First-principles data

- Mo at the Σ27 (115)[1-10] symmetric tilt grain boundary of fcc Cu, solute in place of Cu, solute density per area 1.0 nm⁻²: LDA + Landauer transport (remark: the same calculation in r2SCAN missed its lab check on pure metals' clean boundaries; may depend on the cell's size; what a magnetic solute adds depends strongly on the functional; the functionals differ on the solute's moment; may not be converged; the boundary changed form in its last relaxation; its magnetic state is unsure) specific resistance of one spin channel alone (spin up) 0.839 fΩ m², specific resistance of one spin channel alone (spin down) 0.839 fΩ m²